| formula | space group | case | theory | remark | heat of formation [eV atom⁻¹] | experiment |
|---|---|---|---|---|---|---|
| TaTiRu3Co3 | P4mm | - | SCAN | doubtful: it includes the strain energy of another functional's geometry | -0.15 | - |
| LuAlO₃ | P6₃/mmc | - | SevenNet-l3i5 (machine-learned potential) | - | -3.33 | - |
| HfAlN | Pmn2₁ | - | PET-OMAD-S (machine-learned potential) | - | -0.81 | - |
| 4H-ZnS | - | P63mc starting geometry (form 2) | PBEsol | - | -0.81 | ZnS (phase not stated): formation enthalpy = -202.9 kJ/mol (298 K) |